Calculations on an O vacancy defect adjacent to a substitutional Ga impurity at the Zr site in monoclinic zirconium dioxide (charge +2, spin 1/2, on the O site with 3 Zr at a mean 2.09 Å, about C1 symmetry, nucleus: Zr with 7 O at 2.03 to 2.68 Å, 2.68 Å from the atom with the most spin) with DD-PBE0 on HSE06 geometries yield a quadrupolar coupling constant of ⁹¹Zr of -67.4 MHz and a spin-up minus spin-down electron count in the atom's Voronoi cell of -0.005 electrons.